formula, symmetry, system, method, remark, result
molybdenum phosphide (MoP), No. 187, "free-standing (0001) nanofilm (thickness 3.02 nm), 19 atomic layers, both faces Mo-terminated, 300 K, current along [1-100]", DFT (r2SCAN), not checked against measurements, "width-normalised Sharvin conductance G_Sh/W 22.6 G₀/nm; Sharvin conductance per unit area 0.580 ×10¹⁵ S/m²; ballistic conductance per unit area relative to bulk 0.977; conductivity ratio σ/σ_bulk assuming equal, constant relaxation times 0.687"
interstitial H near the Si₃N₄/Si(001) interface, -, "0.5 Å into the Si from interface 1, bonded to 1 N at charge +1, bonded to 2 Si at charge -1", DFT (r2SCAN), one site in one model; one charge is only metastable; the same calculation in HSE06 missed its lab check, +1/-1 trap level above the silicon valence band edge 0.90 eV
reaction Rh(Me-amd)(CO)2* → Rh(CH3NC(CH3)NCH2)(CO)2* + H* on Rh(111), -, "Me-amd: N,N'-dimethylacetamidinate", harmonic transition-state theory on rev-vdW-DF2, this method missed its lab check on barriers; a bond is so stretched that an adsorbate may be little more than its pieces; a ligand is bound by another atom than usual, base-10 logarithm of the per-site reverse rate constant in s⁻¹ at 300 °C and unit coverages 6.3
the reaction cyclo[C(CH3)(SiH2)CHCHCHCH]* → (MeCp)* + SiH2* on Si-terminated PtSi(011) (axes b < a < c), -, -, optB88-vdW//rev-vdW-DF2, the same calculation in rev-vdW-DF2 missed its lab check, activation energy from the adsorbed reactant 1.04 eV
CHOH(ads) → CH(ads) + OH(ads) on Ru(0001), -, -, harmonic transition-state theory on RPBE//rev-vdW-DF2, -, log10 k_fwd (s⁻¹) at 200 °C 10.3; log10 k_fwd (s⁻¹) at 300 °C 10.8; log10 k_fwd (s⁻¹) at 400 °C 11.3; base-10 logarithm of the per-site reverse rate constant in s⁻¹ at 300 °C and unit coverages 0.4
"HfO₂ + 12.5 at.% Y + 12.5 at.% Nb (cation basis), orthorhombic Pbca, antipolar", -, "stress-free, one quasi-random Hf24Y4Nb4O64 cell", HSE06 on r2SCAN+rVV10 geometries, not checked against measurements, "top of the occupied states relative to that of the polar Pca2_1 phase, anion-aligned -0.05 eV; conduction band minimum relative to that of the polar Pca21 phase (aligned at the anions) -0.16 eV"
gas-phase reaction In(NEt2)3 + H2O → In(NEt2)2(OH) + HNEt2, -, -, PBE0-D3(BJ), not checked against measurements; the saddle lies below the separated products; the reactants first form a complex; the barrier from the reactants' complex may be much higher, "Δ‡H (one step, 298 K, from separated reactants) -55.0 kJ/mol; single-step activation entropy from isolated reactants at T = 298 K, p = 1 bar -170 J/(mol K)"
cubic diamond (carbon), -, "complex formed by a substitutional tin dopant and a carbon vacancy, in the lowest form on its migration path", DFT (r2SCAN), depends on the cell's size; this method missed its lab check, "minimum eigenvalue of the elastic dipole tensor P(q = -2), electron chemical potential at the VBM (positive for a defect that expands the host) 1.5 eV; middle of the three eigenvalues of the elastic dipole P, charge state q = -2, Fermi level pinned at the VBM, P > 0 for expansion 48.0 eV; most positive principal value of the elastic dipole tensor for charge state -2, Fermi level pinned at the VBM (positive for an expansive defect) 48.0 eV"
nickel monoaluminide (NiAl), No. 221, "free-standing (110) nanofilm (thickness 3.04 nm), 15 atomic layers, with 8.6 H atoms/nm² adsorbed in an ordered layer on the top face, 300 K, current along [1-10]", PBEsol on rescaled r2SCAN geometries, not checked against measurements, "width-normalised Sharvin conductance G_Sh/W 28.2 G₀/nm; Sharvin conductance per unit area 0.720 ×10¹⁵ S/m²; ballistic conductance per unit area relative to bulk 0.698; conductivity ratio σ/σ_bulk assuming equal, constant relaxation times 0.565; ballistic conductance relative to the clean film along the same crystal direction 0.793"
monoclinic hafnium oxide, No. 14, "arsenic replacing oxygen, on the O site with 4 Hf neighbours at a mean 2.20 Å, net spin 1 μB at charge +4 and 0 μB at charge +3", HISS, it has rearranged away from the named sites; one charge is never the lowest (negative U); an unsure charge correction; such values missed their lab check, "vertical emission energy for radiative capture of an electron by the defect in charge state +4 3.61 eV; vertical excitation energy from the defect level to the CBM, initial charge state +3 5.58 eV"
amorphous In-Ga-Zn oxide (In:Ga:Zn = 3:1:2), -, "O atom (bonded to 4 In; 3.27 Å from the defect) at an O vacancy (charge 0; the missing O was bonded to 3 In and 1 Zn; nearest metals Zn at 1.5 Å, In at 2.0 Å, In at 2.4 Å, In at 2.7 Å and In at 3.4 Å)", DFT (r2SCAN), such values missed their lab check; a learned potential made the glass; includes a lasting rearrangement of the glass, NQCC C_Q for ¹⁷O -1.54 MHz; quadrupolar asymmetry parameter η_Q 0.64
polar orthorhombic (Pca21) Hf0.5Zr0.5O2 with In on 12.5% of the cation sites and Ta on 12.5% of the cation sites, -, "stress-free, one quasi-random Hf12Zr12In4Ta4O64 cell", r2SCAN+rVV10, -, effective CN of Ta 6.5; mean bond length around Ta 2.040 Å; effective CN of O 3.3; mean bond length around O 2.125 Å
α-cristobalite SiO₂ (101) with silanol number α_OH = 4.9 nm⁻² (single silanols), -, "C atom (in C7H9O2Si; bonded to 3 H and O) of the adsorbed product of the step O-SiPh(OMe)2* + H2O → O-SiPh(OH)(OMe)* + MeOH (earlier: SiPh(OMe)3 binds at O-H and loses OMe as MeOH), coverage 0.61 per nm²", r2SCAN+rVV10, the product may have lower forms, bonded C–H distance 1.09 Å; bonded C–O distance 1.44 Å; vertical position with respect to the top non-H surface atom prior to adsorption 1.6 Å
a free-standing (001) film of 6 cation layers cut from polar orthorhombic (Pca21) HfO2, -, "polar axis c, 1×2 cell, with 2 × (OH⁻ added on the positive face and H⁺ added on the negative face), doped with 1 La for Hf and 1 interstitial H per 52 Å² cell, dopants in the outermost cation layer at the polarization's positive face", one-shot HSE06 on r2SCAN+rVV10 orbitals and geometries, not checked against measurements; includes a lasting rearrangement of the host; sensitive to the arrangement of H; the k-mesh can miss a band edge, ionisation potential at the positive polar surface 7.09 eV; ionization potential (IP) of the negative polar face 6.40 eV; EA of the positively polarized surface 2.02 eV; electron affinity E_vac − E_C on the side with negative bound polarization charge 1.32 eV; computed electronic band gap (counting any surface states) 5.1 eV
Ti(NH)Cl₂(ad) → Ti(HCl)NCl(ad) on TiN(100) (N/Ti-terminated), -, -, r2SCAN+rVV10//rev-vdW-DF2, this method puts whole depositions too far uphill, reaction energy for separately adsorbed reactants and products 3.08 eV
"substrate-free ZrO₂ film 6 cation layers thick, cut parallel to the (001) plane of the tetragonal P42/nmc crystal", -, "indexed on a 3.6 × 3.6 × 5.2 Å cell, with 1 × (O replaced by 2 Cl) on each face per 26 Å² cell", HSE06 on r2SCAN+rVV10 geometries, not checked against measurements; it may have no barrier to the lower form; only metastable; the k-mesh can miss a band edge, "mean electron affinity χ of the two faces, referenced to the bulk conduction band minimum 4.47 eV"
clean Mo(110) surface, -, "reaction Mo(NtBu)2(NMe2)2 → Mo(NtBu)(NMe2)2* + NtBu* (Mo(NtBu)2(NMe2)2 = bis(tert-butylimido)bis(dimethylamido)molybdenum) at a full inhibitor layer of acetic acid (bound by AcOH → C2H3O* + O* + ½ H2; 3.9 per nm²), 1.54 nm² cell", r2SCAN+rVV10, "not checked against measurements; the inhibitors move aside, over an unknown barrier", energy change of reaction from isolated reactants to adsorbed products -0.96 eV
[In(C₆H₄NO₂)(H₂O)₄]²⁺ complex in water, -, "octahedral, singlet, ligand bound by 1 carboxyl O and 1 ring N; ligand, in any protonation state: picolinate", ωB97M-V/SMD//B3LYP-D4 with 12 explicit outer waters, -, total IAO charge of the explicit outer hydration shell 0.71 e
the gas-phase reaction Zr(NEt2)4 → Zr(NHEt)(NEt2)3 + C2H4, -, -, r2SCAN-D4//PBE0-D3(BJ), not checked against measurements, "reaction enthalpy change, ΔH_rxn (298 K) 75.2 kJ/mol"
CuAu3, Pm-3m, r2SCAN structure, LAK, -, ρ₀λ product (constant mean free path approximation) 9.72 ×10⁻¹⁶ Ω m²
gas-phase reaction SnMe3(Me-amd) → SnMe3 + Me-amd, -, "Me-amd: N,N'-dimethylacetamidinato", CCSD(T)//PBE0-D3(BJ), not checked against measurements; the program warned about an electronic state, bond dissociation enthalpy at 298 K 328.9 kJ/mol
aluminum (Al), No. 225, "free-standing (111) nanofilm (thickness 1.15 nm), 5 atomic layers, with 7.3 N atoms/nm² adsorbed in an ordered layer on the top face, 300 K, current along [1-21]", RPBE on rescaled r2SCAN geometries, not checked against measurements, "width-normalised Sharvin conductance G_Sh/W 12.5 G₀/nm; Sharvin conductance per unit area 0.825 ×10¹⁵ S/m²; ballistic conductance per unit area relative to bulk 0.556; conductivity ratio σ/σ_bulk assuming equal, constant relaxation times 0.333; ballistic conductance relative to the clean film along the same crystal direction 0.599"
amorphous In-Ga-Zn-O (In:Ga:Zn = 5:1:6), -, "O atom (bonded to 3 In and 1 Zn; 2.61 Å from the defect) at an O vacancy (charge +2; the missing O was bonded to 2 In and 2 Zn; nearest metals Zn at 2.0 Å, Zn at 2.4 Å, In at 2.4 Å, In at 2.7 Å and Zn at 3.0 Å)", DFT (r2SCAN), such values missed their lab check; a learned potential made the glass, NQCC C_Q for ¹⁷O 1.75 MHz; quadrupolar asymmetry parameter η_Q 0.80
silicon carbide (SiC), No. 186, "1/3[1̄100](0001) slip, 4H polytype, in the glide set, with 2×10²⁰ free electrons per cm³", LDA on r2SCAN geometries, not checked against measurements, "γ_us (normal relaxation only) 3079 mJ/m²; generalized stacking fault energy (GSFE) at the end of the slip path, relaxed only normal to the fault plane 1.7 mJ/m²"